Simulation summary

formula	symmetry	case	functional	result
Mg<sub>3</sub>Te<sub>2</sub>S	No. 9	at 1.5 GPa	DFT (PBEsol)	wavenumber of the lowest-lying optical phonon at the Brillouin zone centre (negative if imaginary) 37.28 cm⁻¹; mean clamped-ion dielectric constant 5.323; polarization-averaged long-wavelength refractive index 2.307
Nb<sub>5</sub>Mn	No. 65	-	MACE-MPA-0 (machine-learned potential)	wavenumber of the lowest-lying optical phonon at the Brillouin zone centre (negative if imaginary) 131.4 cm⁻¹